DFT results

At the r²SCAN level, AlAu<sub>2</sub>Sr<sub>2</sub> (C2/m) shows an absorption cross section per particle volume (C<sub>abs</sub>/V) for a small sphere immersed in water, 400 to 700 nm of 30 μm²/μm³ and an absorption cross section per particle volume (C<sub>abs</sub>/V) for a small sphere immersed in water, 700 to 1350 nm of 6.0 μm²/μm³.